Simulation summary

* cubic Rb2WBr6 (Fm-3m): GGA-PBEsol bulk modulus 15 GPa
* trigonal Ga4TeSe2S (P3m1): PET-MAD-S 1.6+D3(BJ) (machine-learned potential) formation energy -0.63 eV/atom